Calculated properties

cubic Y$_2$O$_3$ in Ia$\bar{3}$, #206, aluminum-vacancy pair (Al$_{\mathrm{Y}}$–V$_{\mathrm{Y}}$), ground-state configuration along the migration path by r2SCAN (remark: a rival form or path lies close; an unsure charge correction; not checked against measurements) => relaxation volume (charge -3, Fermi level at the valence band top) 4.4 Å³, relaxation volume (charge -3, Fermi level at the conduction band bottom) -8.7 Å³
Ru in P6$_3$/mmc, #194, nitrogen at an interstitial site (N$_{\mathrm{i}}$) by r²SCAN + defect scattering theory => residual resistivity in the dilute limit (averaged over directions) 4.81 μΩ cm per at.%, residual resistivity in the dilute limit (along a) 5.31 μΩ cm per at.%, residual resistivity in the dilute limit (along c) 3.80 μΩ cm per at.%
wurtzite-structure (B4) CoO(0001) with 5.7 bridging OH per nm², standing in for the native oxide of cobalt, reaction [C6H6N]* + Ru(EtCp)2 → EtCp* + [C6H6N]Ru(EtCp) (Ru(EtCp)2 = bis(ethylcyclopentadienyl)ruthenium) at a full inhibitor layer of aniline (bound by aniline + OH* → C6H6N* + H2O; 3.6 per nm²), less one molecule per cell,, surface cell area 1.40 nm² by optB88-vdW//r²SCAN+rVV10 (remark: not checked against measurements; from a constrained structure, not a true saddle; this method nearly closes the oxide's gap) => transition-state energy (relative to the separated reactants) 1.70 eV, activation barrier (from the adsorbed state) 3.07 eV
Al in Fm-3m, Ta-O pair (Ta on Al's site and interstitial O), 108-site supercell, 2.16 Å apart, sharing 3 host neighbours, O beside 3 Al by RPBE on rescaled r²SCAN geometries (remark: not checked against measurements; takes r2SCAN's k-mesh correction, which is too large for this functional; the interaction reaches far, so further shells and periodic images may matter) => binding energy (positive if they attract) -0.506 eV
CH$_3$CH$_2$CH$_3$* → CH$_3$CH$_2$CH$_2$* + H* on Cu(111) by harmonic transition-state theory on optB88-vdW//rev-vdW-DF2 (remark: the same calculation in rev-vdW-DF2 missed its lab check on barriers) => log10 of the forward rate constant in s⁻¹ (200 °C) -3.4, log10 of the forward rate constant in s⁻¹ (300 °C) -0.8, log10 of the forward rate constant in s⁻¹ (400 °C) 1.1, log10 of the backward rate constant in s⁻¹ (300 °C, per site at unit coverages) 8.2, log10 of the reaction probability per collision from the gas (300 °C) -12.5
reaction Pt(PF$_3$)$_2$(g) + e⁻ → Pt(PF$_3$)⁺(g) + PF$_3$(g) + 2e⁻ by PBE0-D3(BJ)//ωB97X-D3(BJ) (remark: not checked against measurements) => thermochemical threshold energy at 0 K 10.62 eV
β-Ga$_2$O$_3$, lithium atom occupying a gallium lattice site (Li$_{\mathrm{Ga}}$), 1 × 10²⁰ defects per cm³ on tetrahedral gallium sites, each of charge -2, excluding scattering by free electrons and holes by PBEsol (partly with r²SCAN force constants) + T-matrix and Boltzmann transport (remark: the same calculation in r2SCAN missed its lab check on dopants that give free carriers; the defect's scattering is probably a little low; the change in the bonds probably reaches beyond the atoms calculated; the longest shear waves are probably too slow) => mean phonon-defect scattering rate from the force-constant change alone (1 THz) 0.47 ns⁻¹
gas-phase dissociation SiMe3(OtBu) → SiMe3 + OtBu by ωB97M-V//ωB97X-D3(BJ) (remark: not checked against measurements) => bond dissociation energy at 0 K 5.13 eV
clean GaAs(001)-β2(2×4), reaction AsH3(g) → AsH2* + H* (dissociative adsorption; AsH2 goes to the Ga atom and H to the As atom) at a threefold atom at the trench's edge and the dimer atom that it bears (bare Ga and bare As), 2.55 nm² cell by transition-state theory on r²SCAN+rVV10 (remark: this method missed its lab check on barriers) => log10 of the rate of crossing the barrier in s⁻¹ (from the gas at 1 Torr, per free site, 400 °C) -0.4, log10 of the rate of crossing the barrier in s⁻¹ (from the gas at 1 Torr, per free site, 550 °C) 0.2, log10 of the rate of crossing the barrier in s⁻¹ (from the gas at 1 Torr, per free site, 700 °C) 0.6, log10 of the rate constant of crossing the barrier in s⁻¹ (from the adsorbed state, 400 °C) 5.0, log10 of the rate constant of crossing the barrier in s⁻¹ (from the adsorbed state, 550 °C) 6.4, log10 of the rate constant of crossing the barrier in s⁻¹ (from the adsorbed state, 700 °C) 7.3
the gas-phase reaction CH2CHI → CH2CH + I by a collision-limit estimate on CCSD(T)//PBE0-D3(BJ) with Lindemann falloff (remark: not checked against measurements) => log10 of an upper bound on the rate constant in s⁻¹ (300 °C, in 100 Pa of N2) -10.3
the transition state of the gas-phase ligand exchange Pt(CH3)2(CO)2 + AlCl3 → Pt(CH3)Cl(CO)2 + Al(CH3)Cl2, singlet path by ωB97X-D3(BJ) => Al-C distance (forming bond) 2.00 Å, Al-C Mayer bond order (forming bond) 0.88
the aqueous cleavage of the Si-Ge bond of SiH3-GeH3 (a cluster model of SiGe) by OH⁻, 3 further explicit waters, etchant at 1 mol/L, associative path by ωB97M-V/SMD//B3LYP-D4 (remark: this method missed its lab check) => Gibbs energy of the reactant complex relative to the separated reactants (25 °C) 31.6 kJ/mol, Gibbs energy of the first transition state relative to the separated reactants (Si-O forms, 25 °C) 52.7 kJ/mol, Gibbs energy of the first intermediate relative to the separated reactants (adduct, 25 °C) 19.7 kJ/mol, Gibbs energy of the second intermediate relative to the separated reactants (with the bond broken and a new group on the center, 25 °C) 4.2 kJ/mol, Gibbs energy of the third transition state relative to the separated reactants (H transfer, 25 °C) 13.4 kJ/mol, Gibbs energy of the product complex relative to the separated reactants (25 °C) -67.7 kJ/mol
amorphous phase of In-Ga-Zn-O with 4:2:3 cation stoichiometry, O atom (bonded to 1 In, 1 Ga and 2 Zn at 1.90 to 2.27 Å), undefected host, quenched structure no. 3 by r2SCAN (remark: such values missed their lab check; a learned potential made the glass) => quadrupole coupling C_Q of ¹⁷O 1.75 MHz, field-gradient asymmetry η 0.47
gaseous Nb(NtBu)(OH), name: (tert-butylimido)(hydroxo)niobium by ωB97M-V//ωB97X-D3(BJ) (remark: a ground state's spin is unsure) => change in the cation's energy on relaxing from the neutral's geometry -0.29 eV, change in the anion's energy on relaxing from the neutral's geometry -0.09 eV
α-quartz SiO$_2$ in P3$_2$21, #154, iron atom occupying a silicon lattice site (Fe$_{\mathrm{Si}}$), charge +1, spin 3/2, about C2 symmetry, nucleus: O with 1 Si at 1.66 Å and 1 Fe at 1.69 Å, 1.69 Å from the atom with the most spin, mean of 2 alike by r²SCAN on HSE06 geometries (remark: in a test radical the isotropic part was over 25% off the all-electron value) => isotropic ¹⁷O hyperfine coupling a -31.0 MHz, axial ¹⁷O hyperfine coupling b (A∥ = a + 2b) 5.57 MHz
N-vacancy defect near the interface between Si$_2$N$_2$O and Si(001), site with 3 bonded Si neighbours, 0.4 Å into Si from interface 2 by HSE06 (remark: one site in one model; one charge is only metastable; this method missed its lab check) => transition level above valence band of amorphous Si2N2O (+1/-1) 3.02 eV, transition level below conduction band of amorphous Si2N2O (+1/-1) 1.99 eV
amorphous Si3N4 with 4.3 NH2 and 4.3 NH per nm², reaction CHO2* + H* → HCOOH at a full inhibitor layer of HCOOH (bound by HCOOH + NH2* → CHO2* + NH3; 4.3 per nm²), 1.16 nm² cell by transition-state theory on ωB97M-V//r²SCAN+rVV10 (remark: r2SCAN+rVV10 missed its lab check on layers' densities and losses; its edge-sharing tetrahedra may be unusually reactive; no saddle was found; one patch of a glass that a learned potential made; the loss may only thin the layer; the slab has a lower form; with estimated vibrations) => log10 of the net rate per site in s⁻¹, ignoring competing reactions (150 °C) -41.4, log10 of the net rate per site in s⁻¹, ignoring competing reactions (250 °C) -30.3, log10 of the net rate per site in s⁻¹, ignoring competing reactions (350 °C) -22.8, log10 of the net rate per site in s⁻¹, ignoring competing reactions (450 °C) -17.4
amorphous In-Ga-Zn oxide (In:Ga:Zn = 2:1:2), In atom (neighbours O at 2.10, 2.12, 2.13, 2.20, 2.21 and 2.60 Å; nearest metal Ga at 2.92 Å; 4.95 Å from the defect) at an O vacancy (charge +1; the missing O was bonded to 1 In, 1 Ga and 1 Zn; nearest metals Ga at 1.9 Å, Zn at 2.1 Å, Zn at 2.6 Å, In at 3.0 Å and Ga at 3.7 Å) by LAK on r²SCAN geometries (remark: a learned potential made the glass; this form is never the stable one in HSE06) => net s spin on the atom (in its PAW sphere) 0.003 electrons, net p spin on the atom (in its PAW sphere) 0.005 electrons, net d spin on the atom (in its PAW sphere) 0.002 electrons
bare rutile TiO2(110), ordered monolayer of the thiol C8H18S (R-SH → RS* + H*, R = octyl, H* on a surface anion), 3.49 molecules/nm², 2 per cell by rev-vdW-DF2 (remark: sensitive to the slab's thickness; protons moved, so the layer isn't quite the equation's product) => number of gauche bonds in the tails 0 per cell, mean number of bonds to the surface 1 per molecule, mean bond length from the molecule's S to the surface's Ti 2.59 Å
gaseous MoCp2(OMe)2, name: bis(cyclopentadienyl)dimethoxomolybdenum by PBE0-D3(BJ)//ωB97X-D3(BJ) (remark: not checked against measurements) => vertical ionization energy 6.17 eV, adiabatic ionization energy 5.82 eV
the second intermediate in the aqueous cleavage of the Ti-O bond of TiF3-OTi(OH)3 (a cluster model of TiO2) by H3PO4, 3 further explicit waters, etchant at 1 mol/L, a path on which the metal first binds the new group; at this point: with the bond whole and a new group other than water on the metal by ωB97M-V/SMD//B3LYP-D4 => Ti-O Wiberg bond order (bond to the leaving group) 0.39, intrinsic atomic orbital charge on the central Ti 1.62 e, intrinsic atomic orbital charge on the leaving O -0.77 e
gas-phase reaction GeH3(OiPr) → GeH4 + Me2CO by r²SCAN-D4//PBE0-D3(BJ) (remark: not checked against measurements) => reaction enthalpy at 298 K 61.6 kJ/mol
amorphous phase of In-Ga-Zn-O with 3:1:2 cation stoichiometry, Zn atom (bonded to 5 O at 1.99 to 2.12 Å), undefected host, quenched structure no. 6 by r²SCAN with semicore states (remark: such values missed their lab check; a learned potential made the glass) => quadrupole coupling C_Q of ⁶⁷Zn 14.4 MHz
reaction CO* → C* + O* on Si-terminated CoSi2(111) precovered with 16.1 Si per nm², supercell area of 1.12 nm² by optB88-vdW//rev-vdW-DF2 (remark: not checked against measurements; the surface itself rearranges) => reaction energy (each species adsorbed separately) -0.12 eV